Simulation summary

Formula	Space group	Case	experimental value	Theory	Remark	Result
eta-AuSn₄	Ccce	(001) surface, 10.0 Å thin film	-	rev-vdW-DF2	-	density of states within about 0.2 eV of the Fermi level 0.454 states/eV per atom
Sb₃GaSe₄Te₂	-	neutral Sb antisite on the Te site (SbTe) (site 2 of 2) in a sheet, 20-atom simulation cell, with respect to the elemental phases	-	DFT (PBE)	-	formation energy 1.05 eV
B₃N₂P	Cm	neutral P antisite on the N site (PN) (site 4 of 4), supercell size: 36 atoms	-	DFT (PBEsol)	-	calculated widest gap near the Fermi level 0.674 eV; calculated gap between filled and empty levels 0.674 eV
Sc3Ta3Ga2N2	Amm2	-	-	PET-OMAD-S (machine-learned potential)	-	elastic Debye temperature 384.1 K
4Hc-TaSe₂	-	two-dimensional structure, 4L	bulk TaSe2 (2H, P63/mmc): band gap = 0 eV (a metal, no gap)	PBE+D3(BJ)	-	calculated band gap 0.00 eV
1T-SnS₂	-	P-for-S substitution (PS), 12.5% P-doped, under -1.6% (0001) epitaxial strain	-	PBE+D3(BJ)	-	lattice constant c 5.552 Å; mean distance from the doped site to its 3 nearest neighbours 2.582 Å; change in volume per atom -5.898 %
LaCu₂Si₂ (lanthanum copper silicide)	I4/mmm	(100) surface, 6.2 Å thin film	-	rSCAN	-	density of states within about 0.2 eV of the Fermi level 0.563 states/eV per atom
ordered Cs₀.₆K₀.₄Cl	P4/mmm	(110) surface, 5.7 Å thin film	-	DFT (PBE)	-	electron affinity 1.23 eV
Pb3S2Te	P-3m1	Cl substituting for Te, 1 in 4	-	DFT (r2SCAN)	-	substitution energy -0.55 eV
WFeCo2P2	Pmn21	(100) surface, 3.6 Å film	-	DFT (PBEsol)	-	mean distance to the nearest neighbour 2.274 Å; distance between the film's outermost nuclei 2.273 Å; shortest distance between two atoms 2.188 Å
TaW₃Si₈ (tantalum tungsten silicide)	Cmmm	(010) surface, 3.9 Å thin film	-	DFT (PBEsol)	-	surface energy 2.57 J/m2
Mo₄GaS₈ (molybdenum gallium sulfide)	F-43m	W-for-Mo substitution (WMo), 1/8 substitution	-	DFT (PBE)	doubtful	density of states within about 0.4 eV of the Fermi level 0.366 states/eV per atom; spin polarisation near the Fermi level -22.84 %
BSbO₄	I-4	(100) surface, 4.8 Å thin film	-	DFT-LDA	-	ionization energy 6.49 eV
La₄N₃H₃	P2/m	(100) surface, 6.0 Å thin film	-	DFT (PBEsol)	-	surface energy 0.78 J/m2
ordered Hf₀.₅Zr₀.₅SnO₄	P-1	-	-	DFT (PBEsol)	-	formation energy -2.60 eV/atom
BaCoMnGe₂ (barium cobalt manganese germanide)	Fdd2	-	-	DFT (PBE)	doubtful	volume 20.9 Å³/atom
WSeTe	-	neutral Se-on-Te antisite in a sheet, under +1.2% of biaxial strain in its plane, 36-atom cell	-	DFT (PBEsol)	-	height between the outermost atoms 3.536 Å; mean outward shift of the defect site's first shell of neighbours -0.018 Å; largest shift of a host atom 0.068 Å
Cd₅Hg₂SeTe₆	Imm2	Sb-for-Te substitution (SbTe) (site 1 of 3), 1/12 substitution	-	DFT (r2SCAN)	-	substitution energy 1.57 eV
Sr₂Pb₂O₃S	Fmm2	-	-	rev-vdW-DF2	-	lattice constant a 7.688 Å; lattice constant b 10.50 Å; lattice constant c 8.390 Å
MnFeNi₆ intermetallic	P4/mmm	Li-for-Ni substitution (LiNi) (next to 4 Mn and 8 Ni), 8.33% Li-doped, under -2% (001) epitaxial strain	-	DFT (PBEsol)	-	density of states within about 0.4 eV of the Fermi level 0.798 states/eV per atom; spin polarisation near the Fermi level -18.42 %; net spin moment of the cell 18.2 μB; largest spin moment on one atom 3.272 μB
BiSbTe₃	C2/m	two-dimensional structure, 2L	-	HSE06@PBE	-	electron affinity 4.18 eV
half-Heusler TiCoAs	F-43m	-	-	hybrid DFT (HSE06)	-	calculated band gap 1.70 eV
B2 CoAl	Pm-3m	(110) surface, 5.9 Å film	-	DFT-LDA	-	work function 5.10 eV
ZrSnHf2Si4O16	Immm	-	-	HSEsol	-	calculated band gap 3.75 eV
Ba₂TiNbO₆ (barium titanium niobium oxide)	Cmmm	P-for-O substitution (PO) (next to 2 Ti), 1/18 substitution	-	DFT (PBE)	doubtful: it includes the strain energy of another functional's geometry	substitution energy 5.61 eV
HfSSe	P3m1	Cl-for-Se substitution (ClSe) (site 1 of 4), Cl doping level: 8.33%	-	hybrid DFT (HSE06)	doubtful	net spin moment of the cell 0.500 μB; largest spin moment on one atom 0.116 μB
ordered W₀.₅Mo₀.₅SSe	Pm	-	-	PBE+D3(BJ)	-	hole mass (harmonic mean over directions) 0.790 m_e
ThNi₂Ge₂ (thorium nickel germanide)	I4/mmm	with +0.75% equibiaxial strain parallel to (001) in the ordered crystal's frame	-	AM05	-	density of states within about 0.4 eV of the Fermi level 0.635 states/eV per atom
ordered MoTe₁.₅S₀.₅	Cm	two-dimensional structure, thickness 1 layer	-	r2SCAN+rVV10	-	mean distance to the nearest neighbour 2.562 Å; height between the outermost atoms 3.732 Å; lattice constant a 3.442 Å; lattice constant b 5.947 Å
Zn₂CdSSe₂	P1	-	-	PBE+D3	doubtful: it includes the strain energy of another functional's geometry	formation energy -0.74 eV/atom
Ti₃Se₄ (titanium selenide)	P6₃/m	neutral Se monovacancy (VSe) (6-fold site), supercell size: 28 atoms	-	DFT (PBE)	-	mean outward shift of the defect site's first shell of neighbours 0.033 Å; largest shift of a host atom 0.080 Å
AlB₅N₆	P31m	neutral N monovacancy (VN) (site 3 of 3), supercell size: 36 atoms	-	DFT (PBE)	-	mean outward shift of the defect site's first shell of neighbours 0.149 Å; largest shift of a host atom 0.508 Å